DFT results

interstitial H atom at the coincidence interface formed by the NiAl(110) and Ru(0001) surfaces, one solute atom per 0.93 nm², with Ru strained -0.2% and -2.2% to fit a 8:15 surface-cell match at 30° rotation / r2SCAN (remark: not checked against measurements; an idealized interface, with no sites tried inside the Ru; the conductor would break within itself first) / free-surface segregation energy from an interstitial site in bulk NiAl (negative if bound) (solute on the Ru fracture surface): -1.36 eV
interstitial O at the coincidence interface of NiAl(110) with bcc Ta(110), one solute atom per 0.70 nm², with Ta strained 0.1% and 0.1% to fit a 2:3 surface-cell match at 0° rotation / r2SCAN (remark: not checked against measurements; an idealized interface, with no sites tried inside the Ta; the conductor would break within itself first) / E_seg^FS, interstitial solute from bulk NiAl to the NiAl fracture surface (negative = bound): -2.65 eV
interstitial F at the coincidence interface of NiAl(110) with Ta-terminated WC-type TaN(0001), one solute atom per 1.51 nm², matched at 13:20 surface cells, rotated by 16.1°, TaN strained by 1.5% and -0.6% / r2SCAN (remark: not checked against measurements; an idealized interface, with no sites tried inside the TaN; the host has moments that may be an artifact; the conductor would break within itself first) / E_seg^FS, interstitial solute from bulk NiAl to the TaN fracture surface (negative = bound): -5.32 eV
interstitial H at the metastable form of the coincidence interface of NiAl(110) with N-terminated wurtzite AlN(000-1), one solute atom per 0.93 nm², matched at 8:11 surface cells, rotated by 12.4°, AlN strained by 3.7% and -2.7% / r2SCAN (remark: not checked against measurements; an idealized interface, with no sites tried inside the AlN; the clean interface may be only metastable; the conductor would break within itself first; the fracture surfaces are metastable; includes a transfer of charge that parted faces wouldn't have) / E_seg^FS, interstitial solute from bulk NiAl to the AlN fracture surface (negative = bound): -3.22 eV